First-principles data

BaAuIn₃ in I4mm, neutral antisite Ba on the In sublattice (4-fold site), 25-atom cell, from the pure elements / PBEsol / formation energy 0.56 eV
Cu2FeSiSe4 in Fmm2 / r²SCAN / largest spin moment on one atom 3.363 μB
Ga₂S₃ in Cmc2₁, two-dimensional crystal, 2 layers / HSE06+D3 / ionization energy 7.29 eV
RhNiCu₂ in C2/m, (0 1 0) face, 6.4 Å film / HSE06 (remark: doubtful: it includes the strain energy of another functional's geometry) / surface energy 1.25 J/m2
MgNi₂In₄ in R-3m, (10-11) face, 7.4 Å film / LDA / work function 4.26 eV
CsB₃H₃ in Fm-3m, Si substitutional on B, 1 in 24 / r²SCAN / net spin moment of the cell 1 μB / largest spin moment on one atom 0.085 μB
Ti4SiC2 in Cmcm / LDA / volume 12.1 Å³/atom
Sc₄NS in C2/m, (0 1 0) face, 6.7 Å film / PBEsol / density of states within about 0.2 eV of the Fermi level 0.991 states/eV per atom